DFT results

With r²SCAN, we obtain for CaSrSb (No. 139) a formation energy of -1.1 eV per atom. Calculations on WAl$_2$O$_6$ (No. 162) with DD-r²SCANH with spin-orbit coupling yield an excess of the least direct gap over the band gap by DD-r2SCANH of 0.51 eV. Calculations on AlMg$_4$LiP$_4$ (No. 12) (gap: HSE06, wavelength: 589, thickness: 500) with r²SCAN with independent particles and HSE06's gap, at long wavelengths yield a long-wave refractive index by independent particles of 2.86 and a long-wave birefringence by independent particles of 0.095. Calculations on NaC$_2$O$_2$ (No. 14) with r²SCAN+rVV10 yield a static dielectric constant of 5. Calculations on Sb$_2$O$_6$S (No. 15) with r²SCAN+D4 yield a volume of 15 Å³ per atom. Calculations on Cd$_3$Sc$_3$CN (No. 156) (wavelength: 633, thickness: 10) with GGA-PBEsol yield a least plasma energy over polarisations of 1.00 eV, a ratio of the second-greatest to the greatest of the three principal plasma energies of 1, a reflectance at 633 nm of 61 %, a plasmonic quality −ε1/ε2 at 633 nm of 0.13, a lightness L* of 83 and a redness a* of 2. With r²SCAN, we obtain for YPtSb (F-43m) (remark: without LO-TO splitting) a highest zone-center phonon of 184 cm⁻¹. Calculations on copper aluminum telluride (No. 115) with HSE yield a formation energy of -0.5 eV per atom. With r²SCAN, we obtain for W$_2$In$_2$BaO$_8$ (No. 166) a magnetic moment of 0.0 μB per atom. With r²SCAN, we obtain for CdMgGeSe$_4$ (No. 62) a density of 4.98 g/cm³ and a cohesive energy of 3.15 eV/atom. With r²SCAN, we obtain for Cr$_2$ZnHgO$_8$ (No. 12) a magnetic moment of 0.0 μB per atom. Calculations on CrB-type zirconium monosilicide with GGA-PBEsol yield a phonon-limited resistivity at 300 K along the best direction of 10.87 μΩ cm, a ratio of the highest to the lowest resistivity by direction of 1.24 and a resistivity at 300 K of a square wire 8 nm wide of 33.2 μΩ cm.